Calculated properties

crystal, case, method, remark, result
(101) surface of α-cristobalite SiO2 with a single-silanol density of 4.9 nm⁻², "C atom (in C10H25HfN2O; bonded to 3 H and N; C-N 1.44 Å) of the adsorbed product of the step O-Hf(NEtMe)3* + tBuOH → O-Hf(NEtMe)2(OtBu)* + HNEtMe (earlier: Hf(NEtMe)4 binds at O-H and loses NEtMe as HNEtMe), adsorbed at an areal density of 0.61/nm²", PBEsol ΔSCF on r2SCAN+rVV10 geometries, not checked against measurements; the product may have lower forms, "C 1s binding-energy shift relative to gas-phase Hf(NEtMe)4 (C bonded to 3 H and N), averaged over 4 atoms of this kind -0.18 eV"
(-111)-oriented monoclinic HfO2 after surface hydroxylation (2.3 × 10¹⁴ terminal and 2.3 × 10¹⁴ bridging OH groups/cm²), "C atom (bonded to 3 H and N; one of 2 alike) of intact adsorbed SiH3(NMe2), adsorbed at an areal density of 0.76/nm²", r2SCAN ΔSCF on r2SCAN+rVV10 geometries, not checked against measurements, core-level C 1s binding-energy shift (relative to C bonded to 3 H and N in gaseous SiH3(NMe2)) -1.67 eV; initial-state part of the C 1s shift (relative to C bonded to 3 H and N in gaseous SiH3(NMe2)) -0.33 eV; final-state (screening) part of the C 1s shift (relative to C bonded to 3 H and N in gaseous SiH3(NMe2)) -1.34 eV